Task: estimate the HSE06@PBE result for the (100) surface of HfO2 (Pca21) (7.8 Å film).
Answer: EA 2.5 eV
In experiments on HfO2 (phase not stated), the electron affinity is 2.7 eV.

Q: What does PBE give for the (1 1 0) facet of HfTiNbN₃ (I4mm) (4.4 Å film) (remark: doubtful: it includes the strain energy of another functional's geometry)?
A: The E_surf is 1.3 J m-2.